According to r2SCAN+rVV10, tetragonal SnHg₂SiAs₄ (space group I4̄) (remark: without LO-TO splitting) has a highest Γ-point phonon frequency of 368 cm^-1.
At the r2SCAN+U level, ErCrO4 (space group I4122) (remark: without LO-TO splitting) shows a highest Γ-point phonon frequency of 905 cm^-1.
At the r2SCAN+rVV10 level, hexahydroborite (Ca[B(OH)₄]₂·2H₂O) (remark: without LO-TO splitting) shows a highest Γ-point phonon frequency of 3576 cm^-1.
According to r2SCAN meta-GGA, tetragonal HgLiPO₄ (space group P4̄2₁m) (remark: without LO-TO splitting) has a highest Γ-point phonon frequency of 1065 cm^-1.